- BiCuOTe (P4/nmm), (100) face, slab thickness = 6.0 Å: GGA-PBEsol γ$_{surf}$ 0.49 J m-2
- MoWTe$_{2}$S$_{2}$, freestanding sheet: PET-OMAD-S (machine-learned potential) mixing energy relative to isostructural WMoTe$_{4}$ and WMoS$_{4}$ sheets -78.67 meV/atom
- lead fluoride PbF$_{2}$ (Fm$\bar{3}$m): LDA computed E$_{g}$ 4.25 eV; vs measured: band gap = 5.0 eV (cubic)
- Be8Cu2MgCd (P-4m2): GGA-PBE a-axis lattice constant 4.443 Å, c 6.301 Å
- ScTeCl, Si on the Sc site (Si$_{\mathrm{Sc}}$) in a sheet, +1% in-plane biaxial strain, 25% Si doping: GGA-PBEsol (remark: doubtful) electron work function 4.79 eV
- In$_{2}$TeSe (P6$_{3}$mc), Sn on the In site (Sn$_{\mathrm{In}}$) (next to 1 In and 3 Se), 1/16 substitution: PET-OMat-S+D3(BJ) (machine-learned potential) substitution energy E$_{sub}$ 0.75 eV
- cubic perovskite MgKF$_{3}$, neutral vacancy on the F sublattice (V$_{\mathrm{F}}$), periodic cell with 40 atoms: AM05 (remark: doubtful: a missing or small moment may come from starting with too little spin, or none) computed widest gap in the density of states around E$_{F}$ 5.605 eV, computed HOMO-LUMO gap 0.000 eV
- tin silicide SnSi (F$\bar{4}$3m): RPBE bulk modulus K 52 GPa
- Sn$_{3}$Si$_{5}$Ge$_{8}$ (P1), neutral vacancy on the Sn sublattice (V$_{\mathrm{Sn}}$) (site 2 of 3), periodic cell with 32 atoms: LDA net spin magnetisation per cell 0.073 μ_B, highest spin moment of any atom 0.025 μ_B
- V$_{2}$CB (P4/mmm), (110) face, slab thickness = 4.2 Å: GGA-PBE average distance from each atom to its closest neighbor 2.068 Å, separation of the film's two opposite outermost atomic planes 2.431 Å, minimum distance between any two atoms 2.019 Å
- Ga$_{4}$NAs$_{3}$ (Cm): GGA-PBEsol DOS within ~0.4 eV of E$_{F}$ 0.078 states/eV per atom
- Sn3GeO4, sheet: r²SCAN (remark: doubtful: it relaxed to a cell whose proportions differ from the given one's by over 8%) hole effective mass (harmonic mean over directions) 1.220 m₀, mixing energy relative to isostructural SnO and GeO sheets -0.402 meV/atom
- L12 CuAu$_{3}$, (111) face, slab thickness = 4.6 Å: GGA-PBEsol (remark: doubtful: the k-mesh, or the interpolation on it, may be too coarse) electron work function 5.25 eV
- tin copper oxide SnCuO$_{2}$ (Cm): rVV10 average spacing between neighboring layers 9.693 Å
- cesium silver yttrium chloride Cs$_{2}$AgYCl$_{6}$ (Fm$\bar{3}$m), Ba on the Y site (Ba$_{\mathrm{Y}}$), 1/4 substitution: r²SCAN net spin magnetisation per cell 1 μ_B, highest spin moment of any atom 0.159 μ_B
- Nb$_{8}$CN$_{7}$ (P$\bar{3}$m1), neutral vacancy on the N sublattice (V$_{\mathrm{N}}$) (site 2 of 3), 32-atom simulation cell, with respect to the elemental phases: GGA-PBE defect formation enthalpy ΔH$_{f}$ 2.65 eV